formula, space group, case, theory, remark, volume strain εV [%]
BiMgK, "P4/nmm, tetragonal", external pressure of 2 GPa, r2SCAN, -, -7.189
CS14, "R-3m, rhombohedral", external pressure of 3 GPa, HSE06+D3, -, -20.46
ZnN2F2, "C2/m, monoclinic", external pressure of 2 GPa, rVV10, -, -7.189
Re3Si4, "I4/mmm, tetragonal", external pressure of 16 GPa, r2SCAN, -, -5.074
La4Sc, R-3m, at 2 GPa, r2SCAN, -, -6.725
Be4Na4AsP3, "I4mm, tetragonal", external pressure of 3 GPa, r2SCAN, -, -4.955
SiF4 (silicon(IV) fluoride), "I-43m, cubic", external pressure of 2 GPa, HSE06+D3, doubtful: two programs disagree under rVV10, -14.11
NiCoGe4, "R-3m, rhombohedral", external pressure of 5 GPa, r2SCAN, -, -3.451
GaTi2N, "R-3m, rhombohedral", external pressure of 5 GPa, r2SCAN, -, -2.779
CuAlSn2O6, R3, at 8 GPa, r2SCAN, -, -4.049
Ir2Zr2La, "I4/mmm, tetragonal", external pressure of 2 GPa, r2SCAN, -, -1.457
AlIn2P2As, "I-4m2, tetragonal", external pressure of 3 GPa, r2SCAN, -, -3.777
Sr4SbPBr2, "I-4m2, tetragonal", external pressure of 2 GPa, r2SCAN, -, -6.074
1T-niobium(IV) selenide, -, external pressure of 2 GPa, rVV10, -, -4.150
Rh5Cu, P4/mmm, at 8 GPa, r2SCAN, -, -2.887
SnAgBaNaS4, "I-4, tetragonal", external pressure of 1 GPa, r2SCAN, -, -2.426
ZnSiN2, R3m, at 15 GPa, r2SCAN+D3(BJ), -, -6.361
Au2BrI, "P-42_1m, tetragonal", external pressure of 0.5 GPa, r2SCAN+D3(BJ), -, -2.480
TaLaCa2O6, "R-3, rhombohedral", external pressure of 5 GPa, r2SCAN, -, -3.464
NbTl2RbSe4, "I-42m, tetragonal", external pressure of 3 GPa, HSE06, -, -12.33
LiInTe2 (lithium indium ditelluride), "P-3m1, trigonal", external pressure of 6 GPa, HSE06, -, -11.98
AlB2N3, "P6_3mc, hexagonal", external pressure of 4 GPa, r2SCAN, -, -1.321
TiMgN2, "R-3m, rhombohedral", external pressure of 4.5 GPa, HSE06, -, -1.907
Si5GeSn4, "R3m, rhombohedral", external pressure of 2 GPa, r2SCAN, -, -2.816
AlCuBe2Te4, "I-42m, tetragonal", external pressure of 3 GPa, r2SCAN, -, -4.577
MoRu2Ni, P-6m2, at 6 GPa, r2SCAN, -, -2.053
C2HgN2, "I-42d, tetragonal", external pressure of 1 GPa, r2SCAN+D3(BJ), -, -6.955
KNi2Se2, I4/mmm, at 12 GPa, PBEsol, -, -15.38
Al8NP7, "P-4m2, tetragonal", external pressure of 6 GPa, r2SCAN, -, -5.300
ZnMgSe2, "P-4m2, tetragonal", external pressure of 2 GPa, r2SCAN, -, -3.140
Zr2Pt2GaSb, I-42d, at 2 GPa, HSE06, -, -1.287
VF5 (vanadium(V) fluoride), "P4/n, tetragonal", external pressure of 3 GPa, HSE06+D3, -, -16.96